DFT results

DFT (PBE) predicts that a two-dimensional crystal of SiF<sub>4</sub> (tetrafluorosilane) has an ionization energy of 10.66 eV.